Calculated properties

We ran r²SCAN+rVV10 on a two-dimensional (2D) nanosheet of Si2Se and found that its electron affinity is 4.7 eV.
When the (001) PbTe2 surface [No. 58] (film thickness 11.8 Å) is calculated with HSE, the electron affinity is 4.1 eV.
We ran r²SCAN on the (010) surface of Li2ZrO3 [Cmmm] (19.0 Å film) and found that its electron affinity is 2.1 eV.
We ran revTPSS on the (110) pyrite-type magnesium ditelluride surface (film thickness 5.0 Å) and found that its electron affinity is 3.9 eV.
We ran TM on a sheet of Hf3Zr2S9Te [Cm] (1 layer) (remark: doubtful) and found that its electron affinity is 5.0 eV.
We ran GGA-PBEsol on the (100) surface of AlBP2 [Pmn21] (5.2 Å film) and found that its electron affinity is 5.0 eV.
We ran r²SCAN+D3(BJ) on a two-dimensional (2D) nanosheet of Cu2SnBr6 [No. 148] (2-layer stack) and found that its electron affinity is 5.4 eV.
We ran PBEsol+D3(BJ) on a two-dimensional (2D) nanosheet of ordered GaSe0.5S0.5 [No. 6] (thickness 1 layer) and found that its electron affinity is 3.8 eV.